formula  space group  case  functional  remark  highest Γ-point phonon frequency [cm-1]
chalcopyrite CuBSe2  I-42d  -  HSE06 hybrid DFT  without LO-TO splitting  610
Ba2LaRuO6  P-1  at a pressure of 16 GPa  HSE06 hybrid DFT  not the ground state; without LO-TO splitting  848